Task: estimate the DFT-PBEsol result for Nb3Cu2Al (space group P4/mmm).
Answer: bulk modulus B 172 GPa

Task: estimate the DFT-r2SCAN result for Ag2PdPt5 (space group Amm2).
Answer: bulk modulus B 204 GPa

Task: estimate the PET-OMAD-S (machine-learned potential) result for Ge4Sn2S4TeSe (space group Cm).
Answer: bulk modulus B 42 GPa

Q: What does DFT-HSE06 give for V2MoRh (space group Fm-3m)?
A: The bulk modulus B is 258 GPa.

Q: What does DFT-PBEsol give for SrPdPt3Ag (space group R3m)?
A: The bulk modulus B is 151 GPa.

Task: estimate the BEEF-vdW result for AgCuTlInTe4 (space group I-4).
Answer: bulk modulus B 33 GPa

Task: estimate the SevenNet-0 (machine-learned potential) result for CoNiW2P4 (space group P-3m1).
Answer: bulk modulus B 180 GPa

Q: What does PET-OMat-S (machine-learned potential) give for Li2CaI4 (space group C2/m)?
A: The bulk modulus B is 11 GPa.